Simulation summary

Crystal; Symmetry; System; experimental value; Method; Remark; Result
GdCuS₂ (100); P2₁/c, no. 14; film thickness 12.5 Å; -; HSE; -; max. atomic spin moment m_s 7.019 μ_B
MoIr₂Co; I4/mmm, no. 139; -; -; r²SCAN; -; ΔE_f -0.20 eV/atom
Zr₂Ta₃C₅; I4/mmm, no. 139; -; -; MACE-MPA-0 (machine-learned potential); -; bulk modulus B_0 327 GPa
YAg₂In (110); Fm-3m, no. 225; film thickness 4.9 Å; -; r2SCAN+rVV10; -; workfunction 3.81 eV
palladium monosulfide (PdS); P4₂/mmc, no. 131; (101)-oriented surface, film thickness 12.1 Å; -; r2SCAN+rVV10; -; CBM depth below vacuum 5.40 eV
Mo₃Rh₅; Amm2, no. 38; neutral rhodium-site vacancy (site 2 of 3), in the rhodium-rich limit, using a cell of 32 atoms; -; HSE; doubtful: it includes the strain energy of another functional's geometry; energy of formation 3.18 eV
diterbium trioxide (Tb₂O₃); P-3m1, no. 164; (0001)-oriented surface, film thickness 5.8 Å; -; PBEsol+U; doubtful: the run may have ended in a false, metastable or unconverged electronic or spin state; "DOS near E_F (about ±0.2 eV) 1.996 states/eV per atom; degree of spin polarisation around E_F -100 %"
magnesium orthogermanate (Mg₂GeO₄); Fd-3m, no. 227; -; Mg2GeO4 (spinel, Fd-3m): optical gap = 5.1 eV (film, spectroscopic ellipsometry); PBEsol+D3(BJ); -; "calculated widest band gap in the vicinity of the Fermi level 3.350 eV; calculated occupied-unoccupied gap 3.350 eV"
Zr4PtCu; P4/mmm; (110) surface, 4.6 Å film; -; r2SCAN+SOC; -; DOS near E_F (about ±0.2 eV) 1.131 states/eV per atom
Sc4NiCu2Ga; R-3m; neutral Ni-on-Ga antisite, 32-atom cell, from the pure elements; -; GGA-PBEsol; -; energy of formation 0.38 eV
TaMoSe₃Te; -; substitutional gallium on the molybdenum site (next to 3 Se and 3 Te) in a sheet, substituted fraction x = 1/6; -; GGA-PBEsol; -; "calculated widest band gap in the vicinity of the Fermi level 0.232 eV; calculated occupied-unoccupied gap 0.000 eV"
Ca2Au3InAl4; P-4m2; Ge substituting for In, 1 in 4; -; GGA-PBEsol; -; substitutional energy -0.25 eV